First-principles data

[r2SCAN] orthorhombic Al2KO6Sb (space group Cmcm): V/N = 14 Å³ per atom